Relaxed structures from a DFT study of Ni(CH2CHCH2)2 adsorbed on Si-terminated NiSi2(111) precovered with 15.6 Si per nm²

They can include metastable forms and reference structures, such as a clean host or a free molecule. Learned potentials proposed many of the starting structures, and made any amorphous part.

A slab (C6H10Ni37Si90), relaxed in rev-vdW-DF2 with the first 54 atoms held:
143
Lattice="11.5344 0 0 -5.7672 9.9891 0 0 0 30" pbc="T T F"
Si 0 2.22 6
Si 3.845 2.22 6
Si 7.69 2.22 6
Si -1.922 5.55 6
Si 1.922 5.55 6
Si 5.767 5.55 6
Si -3.845 8.879 6
Si 0 8.879 6
Si 3.845 8.879 6
Ni 1.922 1.11 6.785
Ni 5.767 1.11 6.785
Ni 9.612 1.11 6.785
Ni 0 4.44 6.785
Ni 3.845 4.44 6.785
Ni 7.69 4.44 6.785
Ni -1.922 7.769 6.785
Ni 1.922 7.769 6.785
Ni 5.767 7.769 6.785
Si 0 0 7.57
Si 3.845 0 7.57
Si 7.69 0 7.57
Si -1.922 3.33 7.57
Si 1.922 3.33 7.57
Si 5.767 3.33 7.57
Si -3.845 6.659 7.57
Si 0 6.659 7.57
Si 3.845 6.659 7.57
Si 1.922 1.11 9.139
Si 5.767 1.11 9.139
Si 9.612 1.11 9.139
Si 0 4.44 9.139
Si 3.845 4.44 9.139
Si 7.69 4.44 9.139
Si -1.922 7.769 9.139
Si 1.922 7.769 9.139
Si 5.767 7.769 9.139
Ni 0 0 9.924
Ni 3.845 0 9.924
Ni 7.69 0 9.924
Ni -1.922 3.33 9.924
Ni 1.922 3.33 9.924
Ni 5.767 3.33 9.924
Ni -3.845 6.659 9.924
Ni 0 6.659 9.924
Ni 3.845 6.659 9.924
Si 0 2.22 10.709
Si 3.845 2.22 10.709
Si 7.69 2.22 10.709
Si -1.922 5.55 10.709
Si 1.922 5.55 10.709
Si 5.767 5.55 10.709
Si -3.845 8.879 10.709
Si 0 8.879 10.709
Si 3.845 8.879 10.709
Si -1.895 3.331 12.266
Si 1.948 3.327 12.266
Si 5.799 3.327 12.28
Si 0.024 6.613 12.28
Si 3.885 6.638 12.287
Si -3.822 6.651 12.287
Si -5.743 9.978 12.283
Si -1.904 9.973 12.274
Si 1.949 9.969 12.279
Ni 3.855 2.223 13.049
Ni 0.015 8.826 13.015
Ni 0.028 2.223 13.054
Ni 7.736 2.221 13.06
Ni -1.916 5.535 13.109
Ni 1.971 5.53 13.092
Ni 5.804 5.531 13.107
Ni -3.815 8.88 13.082
Ni 3.868 8.857 13.068
Si 5.788 1.082 13.694
Si 9.654 1.094 13.825
Si 1.945 1.117 13.856
Si 0.03 4.441 13.867
Si 3.89 4.424 13.91
Si 7.71 4.423 13.934
Si -1.903 7.756 13.88
Si 1.942 7.753 13.852
Si 5.801 7.76 13.879
Si 0.045 2.246 15.388
Si 3.902 2.213 15.404
Si 7.71 2.216 15.41
Si 1.999 5.527 15.45
Si 0.024 8.808 15.359
Si -3.793 8.901 15.448
Si 3.876 8.867 15.424
Si 5.835 5.526 15.489
Si -1.928 5.553 15.469
Ni 5.807 1.012 15.922
Ni 1.943 1.137 16.213
Ni 9.674 1.074 16.182
Ni 0.05 4.457 16.242
Ni 1.952 7.743 16.22
Ni 5.828 7.764 16.236
Ni 3.958 4.38 16.318
Ni -1.9 7.762 16.27
Ni 7.685 4.376 16.416
Si -1.856 3.287 16.805
Si 7.667 0.033 16.869
Si 3.936 0.052 16.883
Si 3.894 6.66 16.941
Si 0.054 0.016 16.951
Si 5.814 3.088 17.025
Si 1.974 3.349 16.981
Si -3.803 6.636 17.038
Si 0.032 6.688 16.99
Si 1.903 1.408 18.649
Si 9.672 1.407 18.563
Si 0.037 4.727 18.638
Si 1.843 8.085 18.627
Si 5.742 8.121 18.637
Si 3.889 4.717 18.671
Si -1.842 8.083 18.685
Si 7.703 4.704 18.851
Si 5.807 1.89 19.129
Si 3.954 0.411 19.319
Si 7.667 0.402 19.342
Si -1.85 3.596 19.51
Si 3.781 7.011 19.454
Si -3.834 7.128 19.532
Si -0.002 0.336 19.614
Si 1.948 3.654 19.591
Si 0.029 6.943 19.672
Si 5.632 4 20.162
Ni 7.329 5.489 20.98
C -1.743 3.392 21.416
H 9.616 2.324 21.623
H 5.188 7.079 21.57
H -0.703 3.617 21.712
C 4.94 4.308 21.949
H 3.905 4.685 21.883
H -1.695 6.114 21.872
C 8.815 4.25 22.156
C 5.959 6.632 22.201
C -2.559 5.612 22.319
H 4.93 3.353 22.493
C 5.901 5.296 22.552
H 8.1 3.716 22.788
H 6.556 7.333 22.787
H -3.037 6.146 23.142
H 6.476 4.955 23.419

A slab (C6H10Ni37Si90), relaxed in rev-vdW-DF2 with the first 54 atoms held:
143
Lattice="11.5344 0 0 -5.7672 9.9891 0 0 0 30" pbc="T T F"
Si 0 2.22 6
Si 3.845 2.22 6
Si 7.69 2.22 6
Si -1.922 5.55 6
Si 1.922 5.55 6
Si 5.767 5.55 6
Si -3.845 8.879 6
Si 0 8.879 6
Si 3.845 8.879 6
Ni 1.922 1.11 6.785
Ni 5.767 1.11 6.785
Ni 9.612 1.11 6.785
Ni 0 4.44 6.785
Ni 3.845 4.44 6.785
Ni 7.69 4.44 6.785
Ni -1.922 7.769 6.785
Ni 1.922 7.769 6.785
Ni 5.767 7.769 6.785
Si 0 0 7.57
Si 3.845 0 7.57
Si 7.69 0 7.57
Si -1.922 3.33 7.57
Si 1.922 3.33 7.57
Si 5.767 3.33 7.57
Si -3.845 6.659 7.57
Si 0 6.659 7.57
Si 3.845 6.659 7.57
Si 1.922 1.11 9.139
Si 5.767 1.11 9.139
Si 9.612 1.11 9.139
Si 0 4.44 9.139
Si 3.845 4.44 9.139
Si 7.69 4.44 9.139
Si -1.922 7.769 9.139
Si 1.922 7.769 9.139
Si 5.767 7.769 9.139
Ni 0 0 9.924
Ni 3.845 0 9.924
Ni 7.69 0 9.924
Ni -1.922 3.33 9.924
Ni 1.922 3.33 9.924
Ni 5.767 3.33 9.924
Ni -3.845 6.659 9.924
Ni 0 6.659 9.924
Ni 3.845 6.659 9.924
Si 0 2.22 10.709
Si 3.845 2.22 10.709
Si 7.69 2.22 10.709
Si -1.922 5.55 10.709
Si 1.922 5.55 10.709
Si 5.767 5.55 10.709
Si -3.845 8.879 10.709
Si 0 8.879 10.709
Si 3.845 8.879 10.709
Si -1.9 3.305 12.28
Si 1.953 3.313 12.28
Si 5.798 3.321 12.282
Si -3.814 6.657 12.258
Si 0.025 6.66 12.275
Si 3.879 6.658 12.273
Si 5.79 9.941 12.276
Si -1.892 9.981 12.28
Si 1.941 9.971 12.284
Ni 0.033 2.159 13.032
Ni 3.871 2.218 13.082
Ni 7.715 2.201 13.078
Ni -1.912 5.553 13.059
Ni 1.964 5.555 13.059
Ni 5.811 5.556 13.058
Ni -3.801 8.859 13.078
Ni 0.019 8.867 13.089
Ni 3.855 8.858 13.101
Si 0.026 4.408 13.685
Si 3.891 4.451 13.837
Si 1.961 1.082 13.867
Si 5.795 1.097 13.895
Si 9.634 1.089 13.884
Si 7.713 4.423 13.851
Si -1.887 7.762 13.917
Si 1.932 7.765 13.917
Si 5.797 7.774 13.874
Si 0.038 2.135 15.38
Si 3.887 2.233 15.433
Si 7.736 2.214 15.448
Si -1.86 5.547 15.404
Si 1.959 5.548 15.411
Si 5.831 5.569 15.394
Si -3.775 8.866 15.43
Si 0.027 8.87 15.465
Si 3.852 8.862 15.466
Ni 0.044 4.339 15.914
Ni 1.987 1.061 16.243
Ni 7.744 4.409 16.233
Ni 3.939 4.47 16.179
Ni 5.79 1.102 16.266
Ni 9.647 1.081 16.27
Ni 1.9 7.718 16.326
Ni 5.81 7.777 16.252
Ni -1.841 7.738 16.36
Si 1.945 3.344 16.756
Si -3.802 6.628 16.812
Si -1.79 3.368 16.947
Si 0.047 0.026 17.012
Si 7.718 0.005 17.016
Si 5.812 3.341 16.971
Si 0.023 6.441 16.967
Si 3.883 6.673 16.974
Si 3.894 0.008 17.05
Si 3.952 4.718 18.629
Si 7.696 4.76 18.63
Si 1.931 1.322 18.665
Si 5.789 1.369 18.684
Si 9.679 1.442 18.705
Si 1.946 8.033 18.682
Si 5.789 8.06 18.658
Si -1.848 8.123 18.78
Si 0.027 5.097 19.011
Si 1.906 3.669 19.11
Si -1.887 3.739 19.522
Si -3.804 6.997 19.528
Si 7.764 0.32 19.601
Si 5.832 3.619 19.602
Si 3.893 6.95 19.592
Si 0.02 0.286 19.674
Si 3.858 0.378 19.731
Si 0.058 7.295 19.955
Ni -1.05 5.295 21.038
C -3.966 6.927 21.44
H 1.621 5.005 21.479
H 6.646 6.351 21.634
C 0.499 7.571 21.82
H -4.138 7.964 21.774
H 1.568 7.851 21.874
H 8.136 4.277 22.03
C -2.791 6.33 22.137
C 0.78 5.056 22.175
H -0.088 8.403 22.236
C -2.626 4.973 22.368
C 0.2 6.266 22.508
H -2.173 7.046 22.683
H 0.652 4.186 22.823
H -2.004 4.611 23.191
H -0.404 6.314 23.419

A slab (C6H10Ni37Si90), relaxed in rev-vdW-DF2 with the first 54 atoms held:
143
Lattice="11.5344 0 0 -5.7672 9.9891 0 0 0 30" pbc="T T F"
Si 0 2.22 6
Si 3.845 2.22 6
Si 7.69 2.22 6
Si -1.922 5.55 6
Si 1.922 5.55 6
Si 5.767 5.55 6
Si -3.845 8.879 6
Si 0 8.879 6
Si 3.845 8.879 6
Ni 1.922 1.11 6.785
Ni 5.767 1.11 6.785
Ni 9.612 1.11 6.785
Ni 0 4.44 6.785
Ni 3.845 4.44 6.785
Ni 7.69 4.44 6.785
Ni -1.922 7.769 6.785
Ni 1.922 7.769 6.785
Ni 5.767 7.769 6.785
Si 0 0 7.57
Si 3.845 0 7.57
Si 7.69 0 7.57
Si -1.922 3.33 7.57
Si 1.922 3.33 7.57
Si 5.767 3.33 7.57
Si -3.845 6.659 7.57
Si 0 6.659 7.57
Si 3.845 6.659 7.57
Si 1.922 1.11 9.139
Si 5.767 1.11 9.139
Si 9.612 1.11 9.139
Si 0 4.44 9.139
Si 3.845 4.44 9.139
Si 7.69 4.44 9.139
Si -1.922 7.769 9.139
Si 1.922 7.769 9.139
Si 5.767 7.769 9.139
Ni 0 0 9.924
Ni 3.845 0 9.924
Ni 7.69 0 9.924
Ni -1.922 3.33 9.924
Ni 1.922 3.33 9.924
Ni 5.767 3.33 9.924
Ni -3.845 6.659 9.924
Ni 0 6.659 9.924
Ni 3.845 6.659 9.924
Si 0 2.22 10.709
Si 3.845 2.22 10.709
Si 7.69 2.22 10.709
Si -1.922 5.55 10.709
Si 1.922 5.55 10.709
Si 5.767 5.55 10.709
Si -3.845 8.879 10.709
Si 0 8.879 10.709
Si 3.845 8.879 10.709
Si -1.909 3.307 12.278
Si 1.943 3.316 12.277
Si 5.793 3.314 12.28
Si -3.813 6.638 12.273
Si 0.028 6.65 12.278
Si 3.897 6.666 12.276
Si -1.907 9.967 12.281
Si 1.935 9.976 12.271
Si 5.776 9.96 12.275
Ni 1.982 5.562 13.028
Ni 0.006 2.182 13.061
Ni 3.863 2.203 13.069
Ni 7.704 2.195 13.074
Ni -1.9 5.531 13.083
Ni 5.82 5.531 13.081
Ni -3.831 8.845 13.064
Ni 0.019 8.865 13.069
Ni 3.842 8.886 13.097
Si 0.055 4.428 13.748
Si 1.935 1.074 13.842
Si 3.886 4.433 13.838
Si 5.787 1.085 13.881
Si 9.616 1.104 13.923
Si 7.728 4.402 13.894
Si -1.901 7.754 13.863
Si 1.931 7.763 13.896
Si 5.765 7.759 13.865
Si 0.002 2.183 15.408
Si 3.867 2.181 15.405
Si 7.704 2.174 15.444
Si -1.855 5.497 15.429
Si 5.842 5.522 15.435
Si 2.012 5.574 15.368
Si -3.844 8.823 15.414
Si 0.011 8.841 15.437
Si 3.82 8.892 15.464
Ni 0.15 4.433 16.012
Ni 1.941 1.037 16.199
Ni 5.777 1.079 16.25
Ni 3.939 4.433 16.203
Ni -1.889 7.731 16.224
Ni 5.743 7.76 16.215
Ni 7.798 4.367 16.286
Ni 1.917 7.754 16.296
Ni 9.627 1.142 16.351
Si 1.991 3.298 16.75
Si 7.696 6.629 16.873
Si 5.807 3.294 16.985
Si -1.732 3.385 16.972
Si 0.003 6.54 17.001
Si 3.833 6.632 16.987
Si -1.913 9.941 16.974
Si 5.764 9.959 16.988
Si 1.918 9.967 17.051
Si 1.74 0.968 18.583
Si 3.627 4.372 18.567
Si -2.125 7.716 18.615
Si 5.55 1.013 18.678
Si 7.464 4.291 18.674
Si 1.649 7.609 18.74
Si 5.446 7.726 18.653
Si 9.368 1.048 18.757
Si -0.433 4.155 18.879
Si 7.412 6.588 19.318
Si 1.682 3.196 19.364
Si 5.481 3.243 19.588
Si -0.35 6.491 19.603
Si 1.669 9.831 19.64
Si -2.152 9.875 19.622
Si 5.554 9.905 19.61
Si 3.602 6.525 19.651
Si 9.108 3.133 19.96
Ni -0.91 4.731 21.002
C 1.893 3.134 21.284
H 2.077 2.076 21.537
H 2.815 3.694 21.516
H 8.132 5.718 21.558
C 8.502 2.942 21.783
H 7.399 2.999 21.834
C 0.728 3.667 22.051
H 1.396 5.703 22.141
H 8.815 1.964 22.179
C -2.579 5.415 22.21
C 0.616 4.994 22.433
H 0.099 2.912 22.534
C -2.336 4.082 22.477
H -2.181 6.198 22.859
H -1.716 3.827 23.343
H 0.011 5.295 23.289
